First-principles data

Formula  Symmetry  Functional  Result
Sr4YIn5  P4/mmm  DFT-r2SCAN  density of states at the Fermi energy 0.49 per eV per atom
Rb2KNpF6  P21/c  DFT-r2SCAN  energy separation to the next valence band of the same spin 0.00 eV
FeCoNiAl  F-43m  DFT-r2SCAN  density of states at the Fermi energy 0.46 per eV per atom
CaGa2GeO6  C2/c  r2SCAN shifted to the HSE06 gap  direct absorption onset at α = 1 μm⁻¹ 4.73 eV; computed absorption threshold measured from the band-gap energy 0.16 eV; direct absorption onset at α = 10 μm⁻¹ 5.72 eV; α_dir(589 nm) 0.00 per μm; ideal solar cell efficiency η (thickness L = 0.5 μm, direct absorption) 0.0 %
MnRu  Pm-3m  DFT-r2SCAN  3d-projected local density of states at the Fermi level per eV per manganese atom 0.24; 4d-projected local density of states at the Fermi level per eV per ruthenium atom 0.54
KCrUO6(NO3)  P21/c  r2SCAN shifted to the HSE06 gap  index of refraction at 589 nm along a principal axis tilted 21° from a 1.88; refractive index n_b at 589 nm 1.90; principal index of refraction at λ = 589 nm with vibration direction 14° from c 1.93
Ba2MgSn  Fm-3m  DFT-r2SCAN  electronic density of states N(E_F) with SO coupling 0.18 per eV per atom
Na2SrCeS4  P2/m  DFT-HSE06  computed band gap E_g 2.06 eV
WCoPt  Imm2  DFT-r2SCAN  abs(m_spin) on Co (SOC) 1.29 μB
YAg7F12  P-1  DFT-r2SCAN  number of electrons in occupied 4d states per Ag atom 9.7; silver 4d band centre (filled states only, valence band top at zero) -1.63 eV; number of electrons in occupied 4d states per Y atom 1.0; yttrium 4d band centre (filled states only, valence band top at zero) -4.37 eV; number of electrons in occupied 2p states per F atom 5.6; fluorine 2p band centre (filled states only, valence band top at zero) -3.79 eV
CeVO4F  C2/m  DFT-r2SCAN  average electron effective mass 50.00 m₀
In2Ga6Sn  P-3m1  DFT-r2SCAN  magnitude of the Ga quadrupole coupling constant 5.62 MHz; maximum gallium nuclear quadrupole resonance (NQR) frequency 2.84 MHz; electric field gradient (EFG) V_zz at tin nuclei -7.55 ×10²¹ V/m²; EFG asymmetry parameter η at the Sn site 0.00